DFT results

[GFN1-xTB (tight binding)] rock-salt TiC (Fm-3m), +1.6% biaxial strain in the (001) plane: E_strain = 7.544 meV atom⁻¹, mean biaxial stress (tension positive) = 7.373 GPa